{"compound": "titanium-doped HfO₂, monoclinic P21/c polymorph, 6.25% cation-site doping", "system": "in-plane cell vectors of the polar phase's (001) plane scaled by -2% biaxial strain, own orientation of lowest energy, one special quasi-random Hf₃₀Ti₂O₆₄ cell", "method": "r2SCAN+rVV10", "average Born effective charge of Ti [e]": 5.13, "average Born effective charge of Hf [e]": 5.18, "average Born effective charge of O [e]": -2.59}
{"compound": "tetragonal (P42/nmc) HfO2 with Ti on 12.5% of the cation sites", "system": "clamped to the polar phase's (001) plane at -2% biaxial strain, in its own lowest orientation, one quasi-random Hf28Ti4O64 cell", "method": "r2SCAN+rVV10", "remark": "the tetragonal cell is distorted, and is tetragonal only on average", "average Born effective charge of Ti [e]": 5.23, "average Born effective charge of Hf [e]": 5.27, "average Born effective charge of O [e]": -2.63}
{"compound": "t-phase Hf₀.₅Zr₀.₅O₂ (space group P42/nmc) with 6.25 cation% Ti", "system": "in-plane cell vectors of the polar phase's (111) plane scaled by +3% biaxial strain, own orientation of lowest energy, one special quasi-random Hf₁₅Zr₁₅Ti₂O₆₄ cell", "method": "r2SCAN+rVV10", "remark": "the tetragonal cell is distorted, and is tetragonal only on average", "average Born effective charge of Ti [e]": 5.23, "average Born effective charge of Hf [e]": 5.23, "average Born effective charge of Zr [e]": 5.33, "average Born effective charge of O [e]": -2.64}
{"compound": "titanium-doped ZrO₂, monoclinic P21/c polymorph, 12.5% cation-site doping", "system": "in-plane cell vectors of the polar phase's (001) plane scaled by -2% biaxial strain, own orientation of lowest energy, one special quasi-random Zr₂₈Ti₄O₆₄ cell", "method": "r2SCAN+rVV10", "average Born effective charge of Ti [e]": 5.24, "average Born effective charge of Zr [e]": 5.36, "average Born effective charge of O [e]": -2.67}
{"compound": "t-phase ZrO₂ (space group P42/nmc) with 6.25 cation% Ti", "system": "in-plane cell vectors of the polar phase's (111) plane scaled by +3% biaxial strain, own orientation of lowest energy, one special quasi-random Zr₃₀Ti₂O₆₄ cell", "method": "r2SCAN+rVV10", "remark": "the tetragonal cell is distorted, and is tetragonal only on average", "average Born effective charge of Ti [e]": 5.21, "average Born effective charge of Zr [e]": 5.38, "average Born effective charge of O [e]": -2.69}